DFT results

With DFT (r2SCAN), we obtain for ordered CdSe0.25Te0.75 [P-4m2] a hole effective mass (harmonic mean over directions) of 0.217 m_0, a VRH shear modulus G of 14.36 GPa, an isotropic Young's modulus in the Voigt–Reuss–Hill (VRH) scheme of 38.75 GPa, an elastic constant C11 of 66.99 GPa and an elastic constant C12 of 25.53 GPa.